First-principles data

PBE0-D3(BJ)//ωB97X-D3(BJ) run on F⁻ formation from gaseous RhOF by electron-induced ion-pair dissociation, leaving RhO⁺ (remark: not checked against measurements) finished: thermochemical threshold energy at 0 K = 9.51 eV
ωB97M-V//ωB97X-D3(BJ) run on process e⁻ + Al(SiH3)2 → Al(SiH3) + SiH3⁻ (dissociative attachment, gas phase) (remark: not checked against measurements) finished: thermochemical threshold energy at 0 K = 0.10 eV